r2SCAN+rVV10 run on C₁₆H₁₂Cl₂CoN₈ in P1̄ finished: site-projected magnetic moment of Co = 2.57 μB